{"compound": "Si(100)-(2×1), with one NH2 and one H on each dimer, and every NH2 on the same side of the row", "system": "gain peak (mostly the symmetric N-H stretch of NH2 bonded to Hf and Si) in the infrared difference spectrum (after less before, reacting groups only, field normal to the surface, 20 cm-1 line width) of the step N-H* + HfCl4 → N-HfCl3* + HCl, 1.2 nm² cell", "method": "r²SCAN+rVV10", "remark": "not checked against measurements; this method's intensities are noisy on Si and Ge, and weak ones by twofold or more; the product may have lower forms", "IR band strength gained per cell, quoted for a single line with the same peak height [km/mol]": 4.9}
{"compound": "hydroxylated (101) face of α-cristobalite SiO₂ with 4.9 OH nm⁻² present as single silanols", "system": "gain peak (mostly the O-H stretch of OH bonded to Si) in the infrared difference spectrum (after less before, reacting groups only, field normal to the surface, 20 cm-1 line width) of the step Hf-O-H* + ZrCl4 → Hf-O-ZrCl3* + HCl (earlier: HfCl4 binds at O-H and loses Cl as HCl, then H2O replaces the grafted group's Cl with OH, releasing HCl (three times)), in-plane cell area of 1.6 nm²", "method": "r²SCAN+rVV10", "remark": "not checked against measurements; the product may have lower forms", "IR band strength gained per cell, quoted for a single line with the same peak height [km/mol]": 11}
{"compound": "Ge(110) surface with all other sites capped by H", "system": "gain peak (mostly the Ge-H stretch of GeH bonded to two Ge) in the infrared difference spectrum (after less before, reacting groups only, field normal to the surface, 20 cm-1 line width) of the step GeH3* → GeH* + H2(g) (at two bonded surface atoms (Ge-GeH3 and Ge-H)), in-plane cell area of 1.4 nm²", "method": "r²SCAN+rVV10", "remark": "not checked against measurements; this method's intensities are noisy on Si and Ge, and weak ones by twofold or more; the product may have lower forms", "IR band strength gained per cell, quoted for a single line with the same peak height [km/mol]": 7.7}
{"compound": "NH₂/NH-terminated β-Si₃N₄(0001) (6.0 NH₂ nm⁻², 6.0 NH nm⁻²)", "system": "gain peak (mostly the symmetric N-H stretch of weakly hydrogen-bonded NH2 bonded to Si) in the infrared difference spectrum (after less before, reacting groups only, field normal to the surface, 20 cm-1 line width) of the step N-H* + SiMe2(NMe2)2 → N-SiMe(NMe2)2* + CH4, in-plane cell area of 1.5 nm²", "method": "r²SCAN+rVV10", "remark": "not checked against measurements; the product may have lower forms", "IR band strength gained per cell, quoted for a single line with the same peak height [km/mol]": 22}